PH$_{3}$ adsorbed on AlN(10$\bar{1}$0) carrying a single NH$_{2}$ on every top-layer Al and a single H on every top-layer N, molecular adsorbate, areal density 1.08 nm⁻²
functional: ωB97M-V//r2SCAN+rVV10
remark: not checked against measurements
adsorption energy (negative if bound): -0.26 eV

SiMe3(NHSiMe3) adsorbed on Si0.5Ge0.5(100)-(2×1), with one Cl on each dimer atom, molecular adsorbate, areal density 0.82 nm⁻²
functional: RPBE-D3//r2SCAN+rVV10
remark: not checked against measurements; one random arrangement of the alloy
adsorption energy (negative if bound): -0.48 eV

Si(OEt)4 adsorbed on bare Pd(111), molecular adsorbate, areal density 0.95 nm⁻²
functional: r2SCAN+rVV10
remark: this method missed its lab check
adsorption energy (negative if bound): -1.76 eV

SiH$_{3}$Cl adsorbed on Ru/Si-terminated CsCl-type RuSi(110) precovered with 14.4 Si per nm², surface cell area 0.97 nm²
functional: RPBE//rev-vdW-DF2
remark: the same calculation in rev-vdW-DF2 missed its lab check on clean surfaces
adsorption energy (negative if bound): 0.14 eV

HF adsorbate on Al-terminated Al$_{3}$Ti(110) bearing 15.0 F atoms nm⁻², surface cell area 1.4 nm²
functional: RPBE//rev-vdW-DF2
remark: the same calculation in rev-vdW-DF2 missed its lab check on clean surfaces; the surface itself rearranges; the layer rearranges into a lower form than its reference; may include a further rebuilding of the surface
adsorption energy (negative if bound): -0.02 eV
change in adsorption energy from the clean surface (positive if weaker): 0.12 eV

NH2 adsorbed on fluorinated MgO(111), with 13.1 bridging F per nm², coverage 1.09 per nm², intact
functional: rev-vdW-DF2//r2SCAN+rVV10
remark: not checked against measurements
adsorption energy (negative if bound): -0.10 eV

N2O adsorbed on Ru(0001) precovered with 2.9 PF3 per nm², 1.02 nm² cell
functional: r2SCAN+rVV10//rev-vdW-DF2
remark: the same calculation in rev-vdW-DF2 missed its lab check on clean surfaces
adsorption energy (negative if bound): -1.43 eV

tris(dimethylamino)silane adsorbed on the clean aluminum(111) surface, molecular adsorbate, areal density 0.91 nm⁻²
functional: r2SCAN+rVV10
remark: this method missed its lab check
adsorption energy (negative if bound): -0.69 eV

SiH3CH3 adsorbed on Si-terminated tetragonal MoSi2(112) precovered with 12.1 O per nm², 1.24 nm² cell
functional: optB88-vdW//rev-vdW-DF2
remark: the same calculation in rev-vdW-DF2 missed its lab check on clean surfaces; the surface itself rearranges; the layer has a lower arrangement that the search missed; may include a further rebuilding of the surface
adsorption energy (negative if bound): -0.73 eV

MoO2Cl2 adsorbed on bare Ge(111), with adatoms and rest atoms (2×2), coverage 0.60 per nm², intact
functional: ωB97M-V//r2SCAN+rVV10
remark: the same calculation in r2SCAN+rVV10 missed its lab check; partly dissociated, with a bond stretched by over 18%; a bond of the surface opens
adsorption energy (negative if bound): -2.35 eV

NbF$_{5}$ on N(CH$_{3}$)$_{2}$-covered, Si-terminated NbSi$_{2}$(10$\bar{1}$2) (N(CH$_{3}$)$_{2}$ coverage 3.3 nm⁻²), surface cell area 1.53 nm²
functional: r2SCAN+rVV10//rev-vdW-DF2
remark: the same calculation in rev-vdW-DF2 missed its lab check on clean surfaces; the surface itself rearranges; an adsorbed state may be short-lived; the search may have missed a lower arrangement of the layer
adsorption energy (negative if bound): -1.24 eV

H2O adsorbed on Ir(211) precovered with 1.6 (Cp) per nm², 1.82 nm² cell
functional: rev-vdW-DF2
remark: this method missed its lab check on clean surfaces
adsorption energy (negative if bound): -0.64 eV

AlH2(N(CH3)2) adsorbed on Al-terminated D023-ZrAl3(110)
functional: optB88-vdW//rev-vdW-DF2
remark: the same calculation in rev-vdW-DF2 missed its lab check
adsorption energy (negative if bound): -2.48 eV
formation energy (against Al(s), CH4(g), NH3(g) and H2(g)): -0.32 eV

Si(OEt)4 adsorbed on Si(111), with one Cl on each top Si atom, molecular adsorbate, areal density 0.87 nm⁻²
functional: ωB97M-V//r2SCAN+rVV10
remark: not checked against measurements
adsorption energy (negative if bound): -0.71 eV

SiH$_{3}$Cl adsorbate on Si-terminated Mo$_{3}$Si(110) bearing 7.4 Br atoms nm⁻², surface cell area 1.35 nm²
functional: r2SCAN+rVV10//rev-vdW-DF2
remark: the same calculation in rev-vdW-DF2 missed its lab check on clean surfaces
adsorption energy (negative if bound): -0.27 eV

atomic N on the (10$\bar{1}$0) face of β-Si$_{3}$N$_{4}$ with 4.5 NH$_{2}$ and 4.5 NH per nm², adsorbate surface density 0.76 × 10¹⁸ m⁻²
functional: r2SCAN+rVV10
remark: not checked against measurements; at best metastable, as a reacted form is lower in r2SCAN+rVV10; a bond of the surface opens
adsorption energy (negative if bound): -1.51 eV
adsorption energy (against half a free N2 molecule): 3.28 eV

cyclic C(CO)CHCHCHCH adsorbed on the Rh(100) surface
functional: rev-vdW-DF2
remark: this method missed its lab check
adsorption energy (negative if bound): -3.92 eV
formation energy (against H2O(g), CH4(g) and H2(g)): 5.25 eV

CHF$_{3}$ on the bare InP(110) surface, molecular adsorbate, areal density 0.68 nm⁻²
functional: ωB97M-V//r2SCAN+rVV10
remark: the same calculation in r2SCAN+rVV10 missed its lab check
adsorption energy (negative if bound): -0.37 eV

AlH2(Me-amd) adsorbed on Co(0001), Me-amd: N,N'-dimethylacetamidinate
functional: rev-vdW-DF2
remark: this method missed its lab check
adsorption energy (negative if bound): -2.32 eV
formation energy (against Al(s), CH4(g), NH3(g) and H2(g)): 1.78 eV

SiH2Cl2 adsorbed on Co/Si-terminated CoSi(100) precovered with 3.2 Me-amd per nm², 1.56 nm² cell, Me-amd: N,N'-dimethylacetamidinate
functional: RPBE//rev-vdW-DF2
remark: the same calculation in rev-vdW-DF2 missed its lab check on clean surfaces; it may split as it lands; the layer has a lower arrangement that the search missed
adsorption energy (negative if bound): 0.22 eV

Ta(NMe2)5 adsorbed on hydroxylated wurtzite ZnO(10-10), with 3.0 terminal OH, 3.0 bridging OH and 3.0 H2O per nm², molecular adsorbate, areal density 0.75 nm⁻²
functional: RPBE-D3//r2SCAN+rVV10
remark: not checked against measurements; the gap nearly closes, so it's sensitive to the cell and method; at best metastable, as a reacted form is lower in r2SCAN+rVV10
adsorption energy (negative if bound): -0.92 eV

NF3 adsorbed on fluorinated bixbyite Y2O3(111), with 3.1 bridging F per nm², coverage 0.52 per nm², intact
functional: RPBE-D3//r2SCAN+rVV10
remark: not checked against measurements; at best metastable, as a reacted form is lower in r2SCAN+rVV10
adsorption energy (negative if bound): -0.19 eV

SiMe2(NMe2)2 adsorbed on chlorinated rutile TiO2(110), with 2.6 terminal Cl and 2.6 bridging Cl per nm², molecular adsorbate, areal density 0.87 nm⁻²
functional: RPBE-D3//r2SCAN+rVV10
remark: not checked against measurements; its spin isn't that in which it was relaxed; the gap nearly closes, so it's sensitive to the cell and method; depends on the slab's thickness
adsorption energy (negative if bound): -1.01 eV

Hf(NMe2)4 adsorbed on bare GaP(110), coverage 0.80 per nm², intact
functional: ωB97M-V//r2SCAN+rVV10
remark: the same calculation in r2SCAN+rVV10 missed its lab check
adsorption energy (negative if bound): -2.63 eV

pyridine adsorbed on chlorinated α-Al2O3(0001), with 5.1 terminal Cl and 5.1 bridging OH per nm², coverage 0.73 per nm², intact
functional: RPBE-D3//r2SCAN+rVV10
remark: not checked against measurements; at best metastable, as a reacted form is lower in r2SCAN+rVV10
adsorption energy (negative if bound): -0.92 eV

BCl$_{3}$ on GaAs(100) (2×2) with As dimers each bearing a single H, molecular adsorbate, areal density 0.78 nm⁻²
functional: ωB97M-V//r2SCAN+rVV10
remark: not checked against measurements
adsorption energy (negative if bound): -0.80 eV

F adatom on Al/Ru-terminated RuAl(110)
functional: r2SCAN+rVV10//rev-vdW-DF2
remark: the same calculation in rev-vdW-DF2 missed its lab check; the slab's lower magnetic state isn't used
adsorption energy (negative if bound): -4.58 eV
formation energy (against HF(g) and H2(g)): -0.91 eV

Al(CH3)2Cl adsorbed on Al/Sc-terminated Al3Sc(111) precovered with 3.0 (Cp) per nm², 2.03 nm² cell
functional: RPBE//rev-vdW-DF2
remark: the same calculation in rev-vdW-DF2 missed its lab check on clean surfaces; the surface itself rearranges; may include a further rebuilding of the surface
adsorption energy (negative if bound): 0.37 eV

CHF$_{3}$/hydroxylated bixbyite In$_{2}$O$_{3}$(111), bridging OH density 3.4 nm⁻², molecular adsorbate, areal density 0.56 nm⁻²
functional: r2SCAN+rVV10
remark: not checked against measurements
adsorption energy (negative if bound): -0.51 eV

MoO$_{2}$I$_{2}$* on H-precovered Mo(321), 10.8 H nm⁻², surface cell area 1.11 nm²
functional: rev-vdW-DF2
remark: this method missed its lab check on clean surfaces; the layer rearranges into a higher form than its reference, and a lower one may exist; it may split as it lands
adsorption energy (negative if bound): -5.30 eV
change in adsorption energy from the clean surface (positive if weaker): 1.76 eV

Hf(NMe2)4 adsorbed on fluorinated rutile SnO2(110), with 4.7 terminal F and 4.7 bridging F per nm², molecular adsorbate, areal density 0.78 nm⁻²
functional: r2SCAN+rVV10
remark: not checked against measurements; a lower structure may have been missed; depends on the slab's thickness; at best metastable, as a reacted form is lower in r2SCAN+rVV10
adsorption energy (negative if bound): -2.82 eV

NiCp2 adsorbed on Ni/Si-terminated NiSi(111) precovered with 2.6 N(CH3)2 per nm², surface cell area 1.54 nm²
functional: optB88-vdW//rev-vdW-DF2
remark: the same calculation in rev-vdW-DF2 missed its lab check on clean surfaces
adsorption energy (negative if bound): -1.26 eV
change in adsorption energy from the clean surface (positive if weaker): 0.65 eV